the mean of r2SCAN and BEEF-vdW predicts that oxygen on a monolayer of Mo on W(110), after 30 L of O2 at 200 K has a ΔE_ads for the last O atoms to adsorb of -3.26 eV and a mean E_ad of atomic oxygen of -3.83 eV.

BEEF-vdW (VASP) gives surface oxygen on a monolayer Pt film on Ir(111) after 3 × 10⁻⁶ Torr·s of O2 at 350 K a ΔE_ads for the last O atoms to adsorb of -0.55 eV and a mean E_ad of atomic oxygen of -0.47 eV.

BEEF-vdW (VASP) gives surface oxygen on a monolayer Pt film on Ru(0001) after 3 × 10⁻⁶ Torr·s of O2 at 350 K a ΔE_ads for the last O atoms to adsorb of -0.30 eV and a mean E_ad of atomic oxygen of -0.25 eV.

r2SCAN (VASP) gives oxygen on Mo(110), after 3 L of O2 at 350 K a ΔE_ads for the last O atoms to adsorb of -4.44 eV and a mean E_ad of atomic oxygen of -4.36 eV.

the mean of r2SCAN and BEEF-vdW gives O-covered Pt(111) prepared by dosing 1 L of O2 at 400 K (remark: a saddle wasn't confirmed) a ΔE_ads for the last O atoms to adsorb of -1.08 eV and a mean E_ad of atomic oxygen of -1.08 eV.

r2SCAN (VASP) predicts that O-covered Zr(0001) prepared by dosing 10 L of O2 at 450 K has a ΔE_ads for the last O atoms to adsorb of -6.31 eV and a mean E_ad of atomic oxygen of -6.28 eV.